Computed values

α-cristobalite SiO2(101) with 4.9 single silanols per nm², O atom (in C4H11O3Si; bonded to H and Si; accepting an H bond from O) of the adsorbed product of the step O-Si(OEt)3* + H2O → O-Si(OH)(OEt)2* + EtOH (earlier: Si(OEt)4 binds at O-H and loses OEt as EtOH), coverage 0.61 per nm² / r2SCAN ΔSCF on r2SCAN+rVV10 geometries (remark: its lab check passed, but had no case like this; the product may have lower forms) / core-level O 1s binding energy (from the vacuum level of the adsorbate-free surface, calibrated to one measured line) 538.85 eV / core-level O 1s binding-energy shift (relative to the substrate's own line) 0.88 eV / initial-state part of the O 1s shift (relative to the substrate's own line) 0.40 eV / final-state (screening) part of the O 1s shift (relative to the substrate's own line) 0.48 eV